Simulation summary

[r2SCAN meta-GGA] Zr12C6AsP2Se3 (P-62m, hexagonal): density = 6.549 g/cm³, mean distance to the nearest neighbour = 2.444 Å, lattice constant a = 6.019 Å, lattice constant c = 12.45 Å, mean distance from P to its 6 nearest neighbours = 2.688 Å, mean distance from As to its 6 nearest neighbours = 2.716 Å
[r²SCAN+D3(BJ)] HfZr2TaS8 (C2/m, monoclinic), selenium substituting for sulfur (Se_S) (site 3 of 4), 1-in-16 replacement: lattice constant a = 24.36 Å, lattice constant b = 3.579 Å, lattice constant c = 6.217 Å, mean distance from the doped site to its 3 nearest neighbours = 2.665 Å, change in volume per atom = 0.818 %
[r²SCAN+D3(BJ)-ATM+SOC] Mg2Pt5Au (Pbam, orthorhombic), neutral platinum vacancy defect (Vac_Pt) (site 2 of 3), supercell size: 32 atoms, reference: pure elements (remark: doubtful: it includes the strain energy of another functional's geometry): formation energy = 1.58 eV
[r²SCAN+SOC] Nb2V2C3 (R3m), N substituting for C (site 1 of 3), 1 in 12: substitution energy = -1.17 eV